RPBE on r2SCAN geometries run on WC [P-6m2], Ag diffusing by the vacancy mechanism, W-site substitutional–vacancy pair, vacancy also on the W site (remark: not checked against measurements) finished: solute–vacancy binding energy (positive = attractive) = 1.05 eV
LAK ΔSCF on r2SCAN geometries run on amorphous InGaZnO4, O atom (of a hydroxyl; neighbours Ga at 2.08 Å (which has 5 O), Zn at 2.11 Å (4 O), In at 2.19 Å (5 O); H at 0.973 Å; 0.97 Å from the defect) at an O vacancy holding two H (charge +2; as one H on metal and a hydroxyl; the missing O was bonded to 2 In and 1 Ga; nearest metals Ga at 1.8 Å, In at 2.1 Å, In at 3.0 Å, Ga at 3.7 Å and Ga at 3.7 Å) (remark: a learned potential made the glass; without the cell's charged background, about 0.2 eV higher per unit of positive charge) finished: O 1s core-level shift (CLS) from the mean O binding energy in the pristine film = 1.73 eV
r2SCAN+rVV10//rev-vdW-DF2 run on reaction Cu(cod)* → Cu(cyclo[CH2CH2CHCHCH2CHCHCH])* + H* on Cu(111), cod: 1,5-cyclooctadiene (remark: the same calculation in rev-vdW-DF2 missed its lab check; the barrier may be too low, as DFT didn't follow the whole path) finished: transition-state energy relative to the adsorbed reactant = 1.34 eV
r2SCAN with a full core hole run on amorphous In-Ga-Zn-O (In:Ga:Zn = 1:1:4), O atom (of a hydroxyl; neighbours Zn at 2.00 Å (which has 4 O), Zn at 2.03 Å (4 O), Zn at 2.08 Å (6 O); H at 1.002 Å; 1.0 Å from the defect) at interstitial H (charge +1; as a hydroxyl; nearest metals Zn at 2.4 Å, Zn at 2.4 Å, Zn at 2.5 Å, Zn at 2.7 Å and Zn at 2.8 Å) (remark: such values missed their lab check; a learned potential made the glass) finished: defect-induced shift of the same atom's O K-edge onset = 1.63 eV, O K-edge absorption centroid shift relative to the same atom without the defect = 1.17 eV